Computed values

Within PBE, a lutetium substitutional on yttrium in C15 YFe2 [Fd-3m] (1 in 8) is found to have a density of electronic states g(E) within roughly 0.4 eV on either side of the Fermi level of 0.969 states/eV per atom, a spin polarization near the Fermi level of -22.44 %, a total magnetization of the cell of 25.59 μ_B and a maximum site-projected spin moment of 1.929 μ_B.
A free-standing 2D crystal of ordered Hf0.5Zr0.5S1.5Se0.5 [Cm] (1 layer) was studied in HSE06@PBE, where its calculated band gap Eg equals 1.71 eV.
Within PBEsol+D3(BJ), zinc-blende GaN (110) [F-43m] (7.9 Å film) (remark: doubtful: it includes the strain energy of another functional's geometry) is found to have a γ_surf of 2.48 J m⁻².
Within AM05, LiBa3N [P63/mmc] is found to have a density of electronic states g(E) within roughly 0.4 eV on either side of the Fermi level of 0.690 states/eV per atom.